Simulation summary

With SevenNet-l3i5 (machine-learned potential), we obtain for Ag2TeBr6 in R-3 (R3 order with 33% unlike pairs) (remark: doubtful: it includes the strain energy of another functional's geometry) an energy relative to the R-3 ordering with 67% unlike pairs of 153.8 meV atom⁻¹.